Calculated properties

- Cs$_2$TlVOF$_5$ (space group I4mm): r2SCAN+U theoretical smallest valence-to-conduction band separation at the same k-point 2.36 eV, theoretical band gap with SOC 2.33 eV